## Ag2HgSiSe3S [Cm]
r2SCAN+rVV10 shifted to the HSE06 gap results
calculated onset above band gap: 0.14 eV
onset of direct absorption at 10 per μm: 2.40 eV
direct absorption at 589 nm: 6.9 per μm
efficiency of an ideal solar cell 0.5 μm thick by direct absorption: 27.8 %

## Ba2P7Cl [P21/m]
r2SCAN+rVV10 shifted to the HSE06 gap results
calculated onset above band gap: 0.54 eV
onset of direct absorption at 10 per μm: 2.87 eV
direct absorption at 589 nm: 0.00 per μm
efficiency of an ideal solar cell 0.5 μm thick by direct absorption: 8.3 %

## Tl2CaThTe4 [P2/m]
r2SCAN+rVV10 shifted to the HSE06 gap results
calculated onset above band gap: 1.13 eV
onset of direct absorption at 10 per μm: 2.68 eV
direct absorption at 589 nm: 0.54 per μm
efficiency of an ideal solar cell 0.5 μm thick by direct absorption: 8.3 %

## Cs6Po2Se [Immm]
r2SCAN shifted to the HSE06 gap+SOC results
calculated onset above band gap: 0.30 eV
onset of direct absorption at 10 per μm: 2.78 eV
direct absorption at 589 nm: 0.79 per μm
efficiency of an ideal solar cell 0.5 μm thick by direct absorption: 17.3 %